DFT results

Formula & Symmetry & Case & Functional & Remark & Result \\
\hline
gas-phase dissociative electron attachment e⁻ + Ta(iPr)Cl4 → TaCl4⁻ + iPr & - & - & B2GP-PLYP-D3(BJ)//ωB97X-D3(BJ) & not checked against measurements; a ground state's spin is unsure & thermodynamic threshold (T = 0 K) 0.48 eV \\
bare NiSi (010) substrate (Pnma axes, b < a, c) & - & surface Ni atom (bonded to H and 4 Si, and to Si of the adsorbate; 0.1 Å above the adsorbate-free surface's top heavy atom) beside reacted SiH3 (split into SiH2 (on Ni and Si) and H (on Si)), surface concentration Γ = 0.89 nm⁻² & r²SCAN ΔSCF on r²SCAN+rVV10 geometries & its lab check passed, but had no case like this; the thin slab distorts; the surface is metastable, as it has a lower form; its calibration, in a metal, may not carry over; other products may be lower & Ni 2p3/2 BE (vs. EF, one-point calibration to experiment) 853.03 eV \\
reaction Hf(N(CH3)2)N* + H* → HfN* + HN(CH3)2* on Hf/N-terminated HfN(100) & - & - & harmonic transition-state theory on RPBE//rev-vdW-DF2 & the program warned about an electronic state; the saddle is only one stage's, and another may be higher; DFT didn't follow the whole path & log10(kf/s⁻¹) at 200 °C, per site at unit coverages -5.4; log10(kf/s⁻¹) at 300 °C, per site at unit coverages -2.1; log10(kf/s⁻¹) at 400 °C, per site at unit coverages 0.3; log10 kb (s⁻¹ per site, unit coverages) at 300 °C 7.6 \\
Al8Mo3 & C2/m & interstitial Al, cell with β = 101° & r²SCAN & not checked against measurements & migration volume along b 0.9 Å^3; effective attempt frequency ν* from the Vineyard formula, b direction 1.3 THz; unstable-mode frequency (magnitude) at the saddle point for diffusion along the b axis 1.5 THz \\
NHCl⁺ + H + 2e⁻ channel in electron ionization of gaseous NH2Cl & - & - & PBE0-D3(BJ)//ωB97X-D3(BJ) & not checked against measurements; a ground state's spin is unsure & thermodynamic threshold (T = 0 K) 14.11 eV \\
BCl adsorbed on the Ni (111) facet & - & - & r²SCAN+rVV10//rev-vdW-DF2 & the same calculation in rev-vdW-DF2 missed its lab check & E_form (ref. BH3(g), HCl(g), H2(g)) -2.37 eV \\
adsorbed CH4 on a dried amorphous SiO2 surface having strained, exposed Si atoms and 1.4 free OH groups per nm² & - & associative (non-dissociative) adsorption at 0.69 nm⁻² & HSE06-D3//r²SCAN+rVV10 & the same calculation in r2SCAN+rVV10 missed its lab check; one small patch, and a learned potential made the glass; the surface is metastable, as it has a lower form & ΔE_ads (negative means binding) -0.28 eV \\
SiF2 on the Si/Ti-terminated C54 TiSi2(131) surface (a < b < c setting) & - & - & detailed balance with unit sticking on rev-vdW-DF2 & this method missed its lab check on binding energies & log10 k_des (s⁻¹) at 200 °C -8.6; log10 k_des (s⁻¹) at 300 °C -4.1; log10 k_des (s⁻¹) at 400 °C -1.0 \\
the aqueous cleavage of the Ga-O bond of [Ga(OH)3-OSi(OH)3]⁻ (a cluster model of a silicate of Ga) by H2O2 (keeping its O-O bond) & - & 3 further explicit waters, etchant at 1 mol/L, a path on which the metal first binds the new group & ωB97M-V/C-PCM//B3LYP-D4 & this method missed its lab check; the metal has fewer neighbors than in many solids, so may react far more easily than its film; the metal may hold too few waters; ωB97M-V's barriers on metals are below measured ones; forms with a further bridge, which can be much lower, were left out & Gibbs free energy barrier at 25 °C (largest rise from the reactants or any preceding minimum) 69.1 kJ mol⁻¹; lg(k/s⁻¹) per bond from Eyring theory at 25 °C and c(etchant) = 1 mol/L 0.7 \\
the gas-phase reaction Sb(NEt2)3 + NH3 → Sb(NH2)(NEt2)2 + HNEt2 & - & - & ωB97M(2)//PBE0-D3(BJ) & not checked against measurements & ΔrH(298 K) 2.8 kJ mol⁻¹ \\
reaction Ru(chd)(CO)3(g) + 3 O3(g) → Ru(s) + C6H6(g) + 3 CO2(g) + H2(g) + 3 O2(g) & - & chd: 1,3-cyclohexadiene & ωB97M(2) with measured sublimation enthalpies & the same calculation in ωB97M-V missed its lab check & heat of reaction at 298 K (ΔH) -12.27 eV \\
MoCl3 + F channel of gas-phase MoFCl3 dissociation & - & - & PBE0-D3(BJ)//ωB97X-D3(BJ) & not checked against measurements & dissociation energy at 0 K 4.56 eV \\
amorphous phase of In-Ga-Zn-O with 2:2:1 cation stoichiometry & - & O atom (neighbours In at 2.09 Å (which has 5 O), In at 2.11 Å (5 O), Ga at 2.14 Å (5 O), In at 2.19 Å (6 O); 3.52 Å from the defect) at interstitial H (charge -1; as H on metal; nearest metals In at 1.9 Å, In at 2.0 Å, Zn at 2.5 Å, Ga at 2.7 Å and Zn at 3.1 Å) & LAK on r²SCAN geometries & such values missed their lab check; a learned potential made the glass; usually not the lowest form at this charge; includes a lasting rearrangement of the glass & ¹⁷O quadrupolar coupling constant C_Q -1.23 MHz; EFG asymmetry parameter η 0.69 \\
amorphous In2O3 & - & In atom (bonded to 5 O; 2.72 Å from the defect) at an O vacancy (charge +2; the missing O was bonded to 3 In; nearest metals In at 2.2 Å, In at 2.6 Å, In at 2.7 Å, In at 3.4 Å and In at 3.7 Å) & LAK on r²SCAN geometries & such values missed their lab check, which had only other elements; a learned potential made the glass; includes a lasting rearrangement of the glass & ¹¹⁵In NQCC (C_Q) 235 MHz \\
rhombohedral-stacked MoSe2 bilayer in the AbA BcB configuration & - & εxx = εyy = -4%, atomic planes listed from the bottom, A/B/C for anions and a/b/c for cations & HSE06-D3(BJ) on r²SCAN+rVV10 geometries & not checked against measurements & electrostatic potential offset between vacuum plateaus (top minus bottom) -33.2 mV \\
non-crystalline Si3N4 with 4.3 surface NH2 and 4.3 surface NH per square nanometer & - & reaction N-H* + HfCl4 → N-HfCl3* + HCl at a full inhibitor layer of hexafluoroacetylacetone (enol) (bound by Hhfac + NH2* → C5HO2F6* + NH3; 1.7 per nm²), less one molecule per cell,, in-plane cell area 1.16 nm², pressure of the gas 10 Pa & transition-state theory on ωB97M-V//r²SCAN+rVV10 & not checked against measurements; an unconfirmed saddle; its edge-sharing tetrahedra may be unusually reactive; one patch of a glass that a learned potential made; the slab has a lower form; with estimated vibrations & log10 of the net rate per site in s⁻¹ at 150 °C, for this reaction in the absence of competing ones -3.3; log10 of the net rate per site in s⁻¹ at 250 °C, for this reaction in the absence of competing ones 0.0; log10 of the net rate per site in s⁻¹ at 350 °C, for this reaction in the absence of competing ones 2.2 \\
PtSi & Pnma & freestanding NW (wire axis ∥ [010], D = 1.03 nm), wire stoichiometry Pt10Si10, 20 atoms in the 1D unit cell & PBEsol on rescaled r²SCAN geometries & not checked against measurements & formation energy per atom relative to the parent bulk crystal at 0 K 0.687 eV/atom; excess energy normalized by the nominal surface area at 0 K 1.90 J/m2 \\
amorphous silicon oxycarbide with 9% C and no H (modelled as Si42C10O64) & - & reaction Si-O + HF → Si-F + H-O of one molecule with one Si-O bond, at one 1.63 Å bond picked as typical, with the attacked Si bonded to 4 O, and the leaving O to 2 Si at an angle of 134° to the bond & r²SCAN on r²SCAN+rVV10 geometries & not checked against measurements; the glass is a bond-switching model & reactant complex energy with respect to the isolated molecule and the empty glass -0.26 eV \\
NH3 on Si-terminated hexagonal MoSi2(10-11) & - & - & rev-vdW-DF2 & this method missed its lab check & binding energy to the surface (negative if bound) -0.95 eV \\
aqueous conversion of [RuF(OH)4(H2O)]⁻ (octahedral, triplet) to [RuF(OH)4]⁻ (trigonal bipyramidal, singlet) & - & any H2O consumed or released counted as liquid water & ωB97M-V/SMD//B3LYP-D4 with no outer waters & not checked against measurements & ΔG⦵ at 25 °C 14.7 kJ mol⁻¹ \\
gas-phase reaction InBr3 + HF → InFBr2 + HBr & - & - & r²SCAN-D4//ωB97M-V & not checked against measurements; the saddle lies below the separated products; a lower saddle may have been missed; the barrier from the reactants' complex may be much higher & ΔH^‡ at 298 K for one step, referenced to isolated reactants 13.6 kJ mol⁻¹ \\
B3Re7 & P6_3mc & r²SCAN geometry & HSE06 + Boltzmann transport with a constant mean free path & the same calculation in r2SCAN missed its lab check; a component's sign depends on the scattering that is assumed & 295 K ordinary Hall coeff. (low field, B along a, − for electrons, + for holes) -0.305 ×10⁻¹⁰ m³/C; low-field ordinary RH (295 K, H ∥ c) -2.01 ×10⁻¹⁰ m³/C; ordinary Hall effect (OHE) coefficient averaged over orientations at 295 K (weak field, negative for electrons) -0.873 ×10⁻¹⁰ m³/C \\
Ni11Zr9 & I4/m & r²SCAN geometry & LAK + Boltzmann transport with a constant mean free path & the same calculation in r2SCAN missed its lab check & 295 K ordinary Hall coeff. (low field, B along a, − for electrons, + for holes) 4.47 ×10⁻¹⁰ m³/C; low-field ordinary RH (295 K, H ∥ c) 8.43 ×10⁻¹⁰ m³/C; ordinary Hall effect (OHE) coefficient averaged over orientations at 295 K (weak field, negative for electrons) 5.79 ×10⁻¹⁰ m³/C \\
the gas-phase dissociative ionization e⁻ + PbF3 → PbF2 + F⁺ + 2 e⁻ & - & - & B2GP-PLYP-D3(BJ)//ωB97X-D3(BJ) & not checked against measurements & thermodynamic threshold (T = 0 K) 18.65 eV \\